DFT results

Calculations on SiGe5O12 (P1) with MACE-MPA-0 (machine-learned potential) yield an alloy formation enthalpy from the C2/c parent compounds SiO2 and GeO2 of 5.061 meV atom⁻¹. Calculations on Si2GeO6 (Cc) with DFT-LDA (remark: doubtful: it includes the strain energy of another functional's geometry) yield an alloy formation enthalpy from the C2/c parent compounds SiO2 and GeO2 of 12.59 meV atom⁻¹.